Computed values

[r2SCAN] rhombohedral CaO3Sn (R-3): formation energy = -2.49 eV/atom
[r2SCAN] monoclinic Hf2NiP (P21/m): formation energy = -1.04 eV/atom
[r2SCAN] rhombohedral BaP5Th4 (R-3m): formation energy = -1.67 eV/atom
[r2SCAN] trigonal Ba3Ga2Ge4O14 (P321): formation energy = -2.32 eV/atom
[r2SCAN] rhombohedral O12Si6Xe (R-3): formation energy = -2.86 eV/atom
[rev-vdW-DF2] orthorhombic ClIPb (Pnma): formation energy = -0.99 eV/atom
[r2SCAN+rVV10] triclinic O2S2Sb2Sr (P-1): formation energy = -1.49 eV/atom
[r2SCAN] hexagonal AlB4Li (P6/mmm): formation energy = -0.15 eV/atom
[r2SCAN] rhombohedral N3Nb2 (R-3c): formation energy = -1.05 eV/atom
[PBEsol] tetragonal CdPbY (I4/mmm): formation energy = -0.45 eV/atom
[r2SCAN+rVV10] cubic FK (Pm-3m): formation energy = -2.93 eV/atom [expt.: FK (Fm-3m): formation enthalpy -568.6 kJ/mol (298 K)]
[r2SCAN] cubic GaPd2Y (Fm-3m): formation energy = -0.81 eV/atom
[PBE] Sn3IrPO4 (R3): formation energy = -1.43 eV/atom
[r2SCAN] tetragonal Bi2ILuO4 (P4/mmm): formation energy = -2.06 eV/atom
[r2SCAN+rVV10] monoclinic Cs2NaS4Sb (C2): formation energy = -1.02 eV/atom
[r2SCAN+rVV10] orthorhombic AgGaSeTe (I212121): formation energy = -0.40 eV/atom